Computed values

Q: What does r2SCAN give for Be migration by the vacancy mechanism in Ta2N (space group P-31m) (on Ta's site, paired with a vacancy of Ta)?
A: The Q_B(Be, TS) from Bader charge analysis is 1.28 e, the transition-state beryllium magnetic moment is 0 μ_B, the V_rel (saddle point) is -2.5 Å3 and the shortest Be-N interatomic distance at the saddle point is 1.69 Å.

Q: What does r2SCAN give for Be diffusion via vacancies in zirconium disilicide (ZrSi2) (space group Cmcm) (Si-site substitution with a V_Si partner, c < a < b setting)?
A: The Q_B(Be, TS) from Bader charge analysis is 1.11 e, the transition-state beryllium magnetic moment is 0 μ_B, the V_rel (saddle point) is -3.8 Å3, the shortest Be-Si interatomic distance at the saddle point is 2.21 Å and the shortest Be-Zr interatomic distance at the saddle point is 2.66 Å.

Task: estimate the r2SCAN result for the complex formed by Be replacing Ga and Hf replacing Ga in monoclinic gallium(III) oxide (charge 0, on the Ga site with 6 O at 1.94 to 2.08 Å and the Ga site with 4 O at 1.84 to 1.87 Å, atom: Be with 4 O at 1.63 to 1.74 Å, part of the defect).
Answer: Be Bader charge q (ground state) 1.75 e

Q: What does r2SCAN give for Be migration by the interstitial mechanism in TiAlN2 (space group I41/amd) (an ordered alloy)?
A: The Q_B(Be, TS) from Bader charge analysis is 1.63 e, the transition-state beryllium magnetic moment is 0 μ_B, the V_rel (saddle point) is 11.5 Å3, the shortest Be-N interatomic distance at the saddle point is 1.59 Å and the shortest Be-Al interatomic distance at the saddle point is 1.94 Å.